Calculated properties

formula, space group, case, functional, remark, result
SiHI2 on Mo3Si(110) with Si termination and an Mo precoverage of 17.7 per nm², -, slab cell with a surface area of 1.35 nm², r2SCAN+rVV10//rev-vdW-DF2, the same calculation in rev-vdW-DF2 missed its lab check on clean surfaces; an adsorbed state may be short-lived, "formation energy referenced to gas-phase HI, SiH4 and H2 -4.90 eV"
gaseous InMePh, -, name: methyl(phenyl)indium, G0W0@ωB97X-D3(BJ)//ωB97X-D3(BJ), not checked against measurements, "binding energy of occupied level 7, counted from the highest, with levels of like energy grouped 12.2 eV; binding energy of occupied level 8, counted from the highest, with levels of like energy grouped 12.4 eV; binding energy of occupied level 9, counted from the highest, with levels of like energy grouped 13.6 eV; binding energy of occupied level 10, counted from the highest, with levels of like energy grouped 13.8 eV; binding energy of occupied level 11, counted from the highest, with levels of like energy grouped 13.8 eV; binding energy of occupied level 12, counted from the highest, with levels of like energy grouped 14.3 eV"
Os2Al3, I4/mmm, "unsupported (001) film with a thickness of 2.12 nm, made, slab of 15 atomic layers cleaved to leave Al 1.26 Å above the underlying Os plane on each face", PBEsol on rescaled r2SCAN geometries, not checked against measurements, E − E_bulk per atom at 0 K 0.132 eV per atom; effective surface energy γ_eff at 0 K (excess energy per nominal area) 1.64 J/m^2
o-Hf0.5Zr0.5O2(100) on a-SiO2, -, Hf atom (bonded to 5 O at 1.98 to 2.34 Å and 1 H at 1.99 Å; bonded to the added H; 1.3 Å into the orthorhombic Hf0.5Zr0.5O2 from the interface) at an O vacancy with added 2 H (charge -2; 0.1 Å into the amorphous SiO2 from the interface) in a stack, PBEsol ΔSCF on HSE06 geometries, atoms' shifts narrowly missed their lab check; one small model of the interface; the alloy is an ordered stand-in; the frozen core made Hf's shifts 21% too large in test molecules, "ΔBE Hf 4f vs. the mean reference line in pristine orthorhombic Hf0.5Zr0.5O2 -1.20 eV; initial-state part of the Hf 4f shift relative to the mean line inside the orthorhombic Hf0.5Zr0.5O2 without the defect -0.99 eV; Hf 4f core-level shift due to final-state effects, taking as reference the mean line inside the defect-free orthorhombic Hf0.5Zr0.5O2 film -0.21 eV"
Zr diffusion along the (11-22)[1-100] symmetric tilt grain boundary in hcp Ru, -, -, GGA-PBEsol, the same calculation in r2SCAN missed its lab check, relative stability of substitutional Zr (energy above the lowest-energy Zr state there) 0.00 eV; excess energy of the Zr_Ru–V_Ru defect complex over the most favorable Zr state there 1.52 eV
4H-SiC (P63mc) with Mn on 1.56% of the Si sites (7.6×10²⁰ cm⁻³), -, "periodic array of neutral dopants, site beside 4 C (quasi-cubic), at the undoped r2SCAN lattice, site symmetry 3m, no spin-orbit coupling", r²SCAN, "not checked against measurements; another form is close in energy, and other methods may prefer it; one dopant per cell can't show mixed charge states", free carriers per dopant in the host bands 0.00
CuAu-I ordered InGaAs2, P-4m2, "C on As's site next to Te on As's site, an ordered alloy, in its lowest form at each charge", r²SCAN, not checked against measurements, "algebraically smallest eigenvalue of Pij, the elastic dipole tensor, in the 0 charge state (positive if the crystal expands) -6.9 eV; P2 (q = 0), elastic dipole tensor eigenvalue with P1 ≤ P2 ≤ P3 (positive for expansion) -6.3 eV; P1 in the 0 charge state (elastic dipole principal values ordered P1 ≥ P2 ≥ P3, positive for dilatation of the crystal) -5.4 eV"
β-trisilicon tetranitride, -, "Si-on-N antisite neighboring Mg on the Si site, 3-fold Si-coordinated N site, mean distance 1.73 Å, total magnetic moment 0 μB for q = +1 and 1 μB for q = 0", HSE, -, mass-weighted lattice relaxation ΔQ between the +1 and 0 charge states 2.23 amu^½ Å; maximum displacement of any atom between the q = +1 and q = 0 geometries 0.28 angstrom